Simulation summary

At the r2SCAN with the coupling to phonons level, Ca₃MgO [#221] shows an electronic heat capacity coefficient calculated with r2SCAN, after any correction for spin-orbit interaction of 7.22 mJ/(mol K²).
At the r2SCANh level, Mg₄ZnGe₄Te₉ [#160] shows a V/N of 30.7 Å³ per atom.
According to r2SCAN with independent particles and HSE06's gap, where absorption reaches 1 per μm, NaAsP₂O₇ [#1] (gap: HSE06, wavelength: 589, thickness: 500) (remark: by direct transitions alone, 0.10 eV above the indirect gap) has a photon energy at which the absorption coefficient reaches 1 μm⁻¹ of 5.99 eV.
At the ensemble Monte Carlo (on r2SCAN's valleys corrected by HSE06) level, NaInSeS [#160] (bands: hse06, direction: fastest, kelvin: 300, field: 100, length: 50) shows a peak drift velocity vp of electrons of 1.07 10⁷ cm/s, a field required for 90% of maximum electron velocity of 140 kV/cm, an electron drift velocity under an applied field of 100 kV/cm of 0.76 10⁷ cm/s, an average electron energy at 100 kV/cm of 0.070 eV, an average electron transit velocity for the first 50 nm traveled in a 100 kV/cm field of 0.72 10⁷ cm/s and a Monte Carlo electron mobility along the field of 96 cm2/V·s.